Calculated properties

With DD-PBE0 on HSE06 geometries, we obtain for nitrogen-site sulfur complexed with a missing gallium atom (SN–VGa) in hexagonal gallium nitride (charge 0, spin 1, about C1 symmetry, nucleus: Ga with 4 N at 1.93 to 1.96 Å, 1.93 Å from the atom with the most spin, the higher in isotropic coupling's size of 2 such) (remark: the isotropic part lacks core polarization) an isotropic ⁶⁹Ga hyperfine coupling a of -48.0 MHz and an axial ⁶⁹Ga hyperfine coupling b (A∥ = a + 2b) of 0.43 MHz.